First-principles data

GGA-PBEsol gives Sb at the B position (Sb_B) in chalcopyrite CuBS2 (1/8 substitution) a substitution energy of 3.15 eV. r²SCAN+SOC predicts that Na substituting for Rb in RbAuC2 (P4/mmm) (1 in 8) has a substitution energy of 0.61 eV. MACE-MPA-0 (machine-learned potential) predicts that Ge substituting for Sn in Ta3Sn (Pm-3n) (1 in 8) has a substitution energy of -0.36 eV. r²SCAN+SOC predicts that Sc at the Hf position (Sc_Hf) in YHfGe (P4/nmm) (1/8 substitution) has a substitution energy of -0.17 eV. r²SCAN+SOC gives Sb at the Pb position (Sb_Pb) (site 5 of 5) in Pb5Sn2Se2Te5 (Cm) (1/15 substitution) (remark: doubtful: it includes the strain energy of another functional's geometry) a substitution energy of 1.23 eV. BEEF-vdW gives Pd substituting for Ni (4-fold site) in Sr2IrNi3Sn4 (P-4m2) (1 in 12) (remark: doubtful: it includes the strain energy of another functional's geometry) a substitution energy of -0.83 eV. GGA-PBEsol predicts that Hg at the Zn position (Hg_Zn) (site 2 of 2) in CdZn2Te3 (C222_1) (1/8 substitution) (remark: doubtful: it relaxed to a cell whose proportions differ from the given one's by over 8%) has a substitution energy of 0.53 eV. TPSS predicts that Y at the Ca position (Y_Ca) in calcium ruthenium trioxide (P6_322) (1/6 substitution) (remark: doubtful: it includes the strain energy of another functional's geometry) has a substitution energy of -1.84 eV. GGA-PBEsol gives Al at the Sn position (Al_Sn) in SrLaFeSnO6 (Pc) (1/4 substitution) (remark: not the ground state) a substitution energy of -2.82 eV. HSE predicts that Pb substituting for Ga in Fr2AgGaF6 (Fm-3m) (1 in 4) (remark: doubtful: it includes the strain energy of another functional's geometry) has a substitution energy of 3.65 eV. r²SCAN predicts that Au at the Hg position (Au_Hg) (site 3 of 3) in Hg3Zn5S6Se2 (P3m1) (1/9 substitution) has a substitution energy of 0.74 eV. HSE gives Ni substituting for Sb (5-fold site) in stibnite Sb2S3 (Pnma) (1 in 16) (remark: doubtful: it includes the strain energy of another functional's geometry) a substitution energy of 0.42 eV. r²SCAN predicts that As at the Se position (As_Se) (site 2 of 2) in MoSeTe (Imm2) (1/8 substitution) (remark: doubtful: it includes the strain energy of another functional's geometry) has a substitution energy of 1.43 eV. mBEEF gives Ba at the Sr position (Ba_Sr) (4-fold site) in Sr3Mg2 (P4/mbm) (1/18 substitution) (remark: doubtful: it includes the strain energy of another functional's geometry) a substitution energy of 0.02 eV. GGA-PBEsol predicts that Zr at the Ca position (Zr_Ca) in Ba2SrCa (F-43m) (1/8 substitution) has a substitution energy of 2.22 eV. PET-MAD-S 1.6 (machine-learned potential) predicts that Cd at the Sn position (Cd_Sn) in Ba5Al5Sn (P-6m2) (1/4 substitution) has a substitution energy of 1.61 eV. GAM gives Ag at the Nb position (Ag_Nb) (5-fold site) in γ-Nb4N3 (1/20 substitution) a substitution energy of 3.00 eV. BEEF-vdW gives Bi substituting for Ag in Co2AgS4 (I41/amd) (1 in 4) a substitution energy of 0.25 eV. PET-OMat-S (machine-learned potential) gives Sn at the In position (Sn_In) (site 2 of 2) in Y12In3Al (P4/mmm) (1/6 substitution) a substitution energy of -0.58 eV. GGA-PBEsol predicts that Zn at the Mg position (Zn_Mg) in MgScCo4B4 (P4/mmm) (1/4 substitution) has a substitution energy of 0.75 eV. LDA gives P substituting for O (next to 2 Al and 2 Mg) in MgAl2O4 (Cmcm) (1 in 40) (remark: doubtful: it includes the strain energy of another functional's geometry) a substitution energy of 10.49 eV. GGA-PBEsol gives potassium on the titanium site (15-fold site) in Ti5Sn3 (P6_3/mcm, hexagonal) (1 in 20) a substitution energy of 2.94 eV. PET-OMAD-S (machine-learned potential) predicts that Sr at the Ba position (Sr_Ba) in BaPt2In (P6_3/mmc) (1/8 substitution) has a substitution energy of -0.04 eV. r²SCAN+SOC gives Cd substituting for Mg in Mg2Pt9Sb (P4/mmm) (1 in 8) (remark: doubtful: it includes the strain energy of another functional's geometry) a substitution energy of 1.61 eV.